Cd2ZnCl6 (C2/m), two-dimensional structure, 1L by HSE06@PBE => calculated band gap 5.37 eV
TiV4Si3 (I4/mcm), (101) surface, 10.6 Å film by DFT (PBE) => calculated band gap 0.00 eV
GeC, two-dimensional structure by PBE+SOC => calculated band gap 2.14 eV
Cd4SeS2Te (Pmm2) by hybrid DFT (HSE06) => calculated band gap 1.43 eV
NaLi5P2 (P3m1), (11-20) surface, 6.5 Å film by hybrid DFT (HSE06) => calculated band gap 1.55 eV
In (R-3m), (10-11)-oriented surface, 11.5 Å slab by RPBE => calculated band gap 0.00 eV; vs measured: bulk In (phase not stated): band gap 0 eV (a metal, no gap)
CdHg2Se3 (P3m1), (11-20)-oriented surface, 4.3 Å slab by hybrid DFT (HSE06) => calculated band gap 2.16 eV
NaCl-type MgSe by PBE0@PBE => calculated band gap 3.34 eV; vs measured: MgSe (zincblende, F-43m): band gap 4.0 eV